First-principles data

W(CO)<sub>5</sub> + SiH<sub>4</sub> → WH(SiH<sub>3</sub>)(CO)<sub>5</sub> (gas phase, oxidative addition) / PBE0-D3(BJ) on a saddle from the learned potential OrbMol-v2 (remark: not checked against measurements; DFT didn't confirm this saddle) / saddle-point electronic energy relative to the reactant asymptote on the singlet PES (step 2 of 2) -97.2 kJ mol⁻¹
RuOF4 + AlCl3 → RuOClF3 + AlCl2F (gas-phase ligand exchange) / PW6B95-D3(BJ) on a saddle from the learned potential OrbMol-v2 (remark: not checked against measurements; DFT didn't confirm this saddle) / saddle-point electronic energy relative to the reactant asymptote on the singlet PES (step 1 of 2) -71.3 kJ mol⁻¹
metathesis reaction WF<sub>6</sub>(g) + SiH<sub>3</sub>N(CH<sub>3</sub>)<sub>2</sub>(g) → W(N(CH<sub>3</sub>)<sub>2</sub>)F<sub>5</sub>(g) + SiH<sub>3</sub>F(g) / r²SCAN-D4 on a saddle from the learned potential OrbMol-v2 (remark: not checked against measurements; DFT didn't confirm this saddle) / singlet TS electronic energy with respect to the isolated reactants 15.2 kJ mol⁻¹
homogeneous gas-phase protolytic reaction between TiBr<sub>4</sub> and N<sub>2</sub>H<sub>4</sub> producing Ti(NH<sub>2</sub>NH)Br<sub>3</sub> and HBr / r²SCAN-D4 on a saddle from the learned potential OrbMol-v2 (remark: not checked against measurements; DFT didn't confirm this saddle) / saddle-point electronic energy relative to the reactant asymptote on the singlet PES (step 1 of 2) -14.6 kJ mol⁻¹
ligand redistribution RuOF<sub>4</sub>(g) + Si<sub>2</sub>H<sub>6</sub>(g) → RuH(O)F<sub>3</sub>(g) + SiH<sub>3</sub>SiH<sub>2</sub>F(g) / PBE0-D3(BJ) on a saddle from the learned potential OrbMol-v2 (remark: not checked against measurements; DFT didn't confirm this saddle) / singlet TS electronic energy with respect to the isolated reactants 21.1 kJ mol⁻¹
gas-phase silyl group transfer between WOCl<sub>4</sub> and Si<sub>2</sub>H<sub>6</sub> producing WO(SiH<sub>3</sub>)Cl<sub>3</sub> and SiH<sub>3</sub>Cl / PW6B95-D3(BJ) on a saddle from the learned potential OrbMol-v2 (remark: not checked against measurements; DFT didn't confirm this saddle) / singlet TS electronic energy with respect to the isolated reactants 107.4 kJ mol⁻¹
the gas-phase ligand exchange Rh(CH2CHCH2)3 + AlH3 → RhH(CH2CHCH2)2 + AlH2(CH2CHCH2) / PW6B95-D3(BJ) on a saddle from the learned potential OrbMol-v2 (remark: not checked against measurements; DFT didn't confirm this saddle) / saddle-point electronic energy relative to the reactant asymptote on the singlet PES (step 2 of 2) -56.8 kJ mol⁻¹
gas-phase protolysis CoCp2 + HCl → CoCpCl + CpH / PBE0-D3(BJ) on a saddle from the learned potential OrbMol-v2 (remark: not checked against measurements; DFT didn't confirm this saddle) / transition-state electronic energy relative to the separated reactants (quartet path) 21.6 kJ/mol
gas-phase oxidative addition Ru(Me-amd)2(CO) + H2 → RuH2(Me-amd)2(CO), Me-amd: N,N'-dimethylacetamidinate / r²SCAN-D4 on a saddle from the learned potential OrbMol-v2 (remark: not checked against measurements; DFT didn't confirm this saddle) / saddle-point electronic energy relative to the reactant asymptote on the singlet PES (step 2 of 2) 56.4 kJ mol⁻¹
gas-phase reaction HfI4 + SiH3OSiOSiH3 → Hf(SiI(OSiH3)2)I3, second reactant: a molecular model of a twofold Si, which is a silylene; surface modeled: silica / PBE0-D3(BJ) on a saddle from the learned potential OrbMol-v2 (remark: not checked against measurements; DFT didn't confirm this saddle) / singlet TS electronic energy with respect to the isolated reactants -96.1 kJ mol⁻¹
the gas-phase oxidative addition IrH(PF3)3 + H2 → IrH3(PF3)3 / PBE0-D3(BJ) on a saddle from the learned potential OrbMol-v2 (remark: not checked against measurements; DFT didn't confirm this saddle) / saddle-point electronic energy relative to the reactant asymptote on the singlet PES (step 1 of 2) -7.0 kJ mol⁻¹ / saddle-point electronic energy relative to the reactant asymptote on the singlet PES (step 2 of 2) -69.9 kJ mol⁻¹
gas-phase oxidative addition IrCp(CO) + HI → IrHCpI(CO) / r²SCAN-D4 on a saddle from the learned potential OrbMol-v2 (remark: not checked against measurements; DFT didn't confirm this saddle; strong spin-orbit coupling is left out) / transition-state electronic energy relative to the separated reactants (triplet path) 0.0 kJ/mol
gas-phase ligand exchange Rh(hfac)(CO)2 + Al(CH3)3 → Rh(CH3)(CO)2 + Al(hfac)(CH3)2, hfac: hexafluoroacetylacetonate / r²SCAN-D4 on a saddle from the learned potential OrbMol-v2 (remark: not checked against measurements; DFT didn't confirm this saddle) / saddle-point electronic energy relative to the reactant asymptote on the singlet PES (step 2 of 2) -78.9 kJ mol⁻¹
gas-phase insertion Ru(CH3)Cp(CO)2 + SiH2 → Ru(SiH2CH3)Cp(CO)2 / PBE0-D3(BJ) on a saddle from the learned potential OrbMol-v2 (remark: not checked against measurements; DFT didn't confirm this saddle) / singlet TS electronic energy with respect to the isolated reactants 21.0 kJ mol⁻¹
MoOF4 + HCOOH → MoO(HCOO)F3 + HF (gas-phase protonolysis) / PBE0-D3(BJ) on a saddle from the learned potential OrbMol-v2 (remark: not checked against measurements; DFT didn't confirm this saddle) / singlet TS electronic energy with respect to the isolated reactants -41.5 kJ mol⁻¹
ligand redistribution Ir(CH<sub>2</sub>CHCH<sub>2</sub>)(CO)<sub>3</sub>(g) + Si<sub>2</sub>H<sub>6</sub>(g) → IrH(CO)<sub>3</sub>(g) + CH<sub>2</sub>CHCH<sub>2</sub>SiH<sub>2</sub>SiH<sub>3</sub>(g) / r²SCAN-D4 on a saddle from the learned potential OrbMol-v2 (remark: not checked against measurements; DFT didn't confirm this saddle) / saddle-point electronic energy relative to the reactant asymptote on the singlet PES (step 1 of 2) 32.1 kJ mol⁻¹
Fe(CO)<sub>4</sub> + H<sub>2</sub> → FeH<sub>2</sub>(CO)<sub>4</sub> (gas phase, oxidative addition) / ωB97M-V on a saddle from the learned potential OrbMol-v2 (remark: not checked against measurements; DFT didn't confirm this saddle) / transition-state electronic energy relative to the separated reactants (triplet path) 161.8 kJ/mol
Ru(C<sub>6</sub>H<sub>6</sub>) + SiH<sub>4</sub> → RuH(C<sub>6</sub>H<sub>6</sub>)(SiH<sub>3</sub>) (gas phase, oxidative addition) / PW6B95-D3(BJ) on a saddle from the learned potential OrbMol-v2 (remark: not checked against measurements; DFT didn't confirm this saddle) / singlet TS electronic energy with respect to the isolated reactants 25.6 kJ mol⁻¹
ligand redistribution RhCl(CO)<sub>2</sub>(g) + Si<sub>2</sub>H<sub>6</sub>(g) → RhH(CO)<sub>2</sub>(g) + SiH<sub>3</sub>SiH<sub>2</sub>Cl(g) / ωB97M-V on a saddle from the learned potential OrbMol-v2 (remark: not checked against measurements; DFT didn't confirm this saddle) / saddle-point electronic energy relative to the reactant asymptote on the singlet PES (step 1 of 2) -81.6 kJ mol⁻¹
ligand redistribution Ni(CH<sub>2</sub>CHCH<sub>2</sub>)<sub>2</sub>(g) + Al(CH<sub>3</sub>)<sub>3</sub>(g) → Ni(CH<sub>2</sub>CHCH<sub>2</sub>)(CH<sub>3</sub>)(g) + Al(CH<sub>2</sub>CHCH<sub>2</sub>)(CH<sub>3</sub>)<sub>2</sub>(g) / PW6B95-D3(BJ) on a saddle from the learned potential OrbMol-v2 (remark: not checked against measurements; DFT didn't confirm this saddle) / saddle-point electronic energy relative to the reactant asymptote on the singlet PES (step 1 of 2) -31.4 kJ mol⁻¹
gas-phase reaction NH3 + Si(OH)3(Si(OH)3) → SiH(OH)3 + Si(OH)3(NH2), second reactant: a molecular model of an oxygen vacancy, which is an Si-Si bond; surface modeled: silica / ωB97M-V on a saddle from the learned potential OrbMol-v2 (remark: not checked against measurements; DFT didn't confirm this saddle) / saddle-point electronic energy relative to the reactant asymptote on the singlet PES (step 2 of 2) 49.5 kJ mol⁻¹
gas-phase oxygen atom transfer reaction WO<sub>3</sub> + CO → WO<sub>2</sub> + CO<sub>2</sub> / ωB97M-V on a saddle from the learned potential OrbMol-v2 (remark: not checked against measurements; DFT didn't confirm this saddle) / saddle-point electronic energy relative to the reactant asymptote on the singlet PES (step 2 of 2) 3.1 kJ mol⁻¹
PtCl2(CO)2 + CH3OH → Pt(CH3O)Cl(CO)2 + HCl (gas-phase protonolysis) / r²SCAN-D4 on a saddle from the learned potential OrbMol-v2 (remark: not checked against measurements; DFT didn't confirm this saddle) / saddle-point electronic energy relative to the reactant asymptote on the singlet PES (step 2 of 2) 72.3 kJ mol⁻¹
ligand redistribution MoI<sub>4</sub>(g) + Al(CH<sub>3</sub>)<sub>3</sub>(g) → Mo(CH<sub>3</sub>)I<sub>3</sub>(g) + Al(CH<sub>3</sub>)<sub>2</sub>I(g) / ωB97M-V on a saddle from the learned potential OrbMol-v2 (remark: not checked against measurements; DFT didn't confirm this saddle) / transition-state electronic energy relative to the separated reactants (triplet path) -30.3 kJ/mol
gas-phase ligand exchange WH2Cp2 + AlH3 → WH3Cp + AlH2Cp / PBE0-D3(BJ) on a saddle from the learned potential OrbMol-v2 (remark: not checked against measurements; DFT didn't confirm this saddle; strong spin-orbit coupling is left out) / saddle-point electronic energy relative to the reactant asymptote on the singlet PES (step 2 of 2) 28.5 kJ mol⁻¹
gas-phase ligand exchange Rh(C2H4)2(acac) + Al(CH3)3 → Rh(C2H4)2(CH3) + Al(acac)(CH3)2, acac: acetylacetonate / r²SCAN-D4 on a saddle from the learned potential OrbMol-v2 (remark: not checked against measurements; DFT didn't confirm this saddle; a far lower saddle may exist) / saddle-point electronic energy relative to the reactant asymptote on the singlet PES (step 1 of 2) -66.5 kJ mol⁻¹
gas-phase silyl group transfer between TaI<sub>5</sub> and Si<sub>2</sub>H<sub>6</sub> producing Ta(SiH<sub>3</sub>)I<sub>4</sub> and SiH<sub>3</sub>I / PW6B95-D3(BJ) on a saddle from the learned potential OrbMol-v2 (remark: not checked against measurements; DFT didn't confirm this saddle) / singlet TS electronic energy with respect to the isolated reactants 91.7 kJ mol⁻¹
gas-phase protolysis Ru(C2H5)Cp(CO)2 + HCOOH → Ru(HCOO)Cp(CO)2 + C2H6 / ωB97M-V on a saddle from the learned potential OrbMol-v2 (remark: not checked against measurements; DFT didn't confirm this saddle) / saddle-point electronic energy relative to the reactant asymptote on the singlet PES (step 2 of 2) 100.2 kJ mol⁻¹
reaction of RhCl3 with SiH4 to form Rh(SiH3)Cl2 and HCl in the gas phase / PW6B95-D3(BJ) on a saddle from the learned potential OrbMol-v2 (remark: not checked against measurements; DFT didn't confirm this saddle; a ground state's spin is unsure) / saddle-point electronic energy relative to the reactant asymptote on the singlet PES (step 1 of 2) -65.2 kJ mol⁻¹ / saddle-point electronic energy relative to the reactant asymptote on the singlet PES (step 2 of 2) -87.9 kJ mol⁻¹
gas-phase insertion reaction of SiF<sub>2</sub> with HfCl<sub>4</sub> giving Hf(SiClF<sub>2</sub>)Cl<sub>3</sub> / PBE0-D3(BJ) on a saddle from the learned potential OrbMol-v2 (remark: not checked against measurements; DFT didn't confirm this saddle) / saddle-point electronic energy relative to the reactant asymptote on the singlet PES (step 2 of 2) -42.4 kJ mol⁻¹
gas-phase silyl group transfer between MoF<sub>6</sub> and SiH<sub>4</sub> producing Mo(SiH<sub>3</sub>)F<sub>5</sub> and HF / ωB97M-V on a saddle from the learned potential OrbMol-v2 (remark: not checked against measurements; DFT didn't confirm this saddle) / singlet TS electronic energy with respect to the isolated reactants 179.5 kJ mol⁻¹
formation of Rh(NH2)2Cl(PF3) from RhCl(PF3) and N2H4 by gas-phase oxidative addition / PBE0-D3(BJ) on a saddle from the learned potential OrbMol-v2 (remark: not checked against measurements; DFT didn't confirm this saddle) / saddle-point electronic energy relative to the reactant asymptote on the singlet PES (step 2 of 2) -19.0 kJ mol⁻¹